According to LDA, Si₂CSn (R3m, No. 160) (at 2 GPa) has a DOS within ~0.2 eV of EF of 0.251 states/eV per atom and a ⟨vF⟩ of 10.27 10⁵ m/s.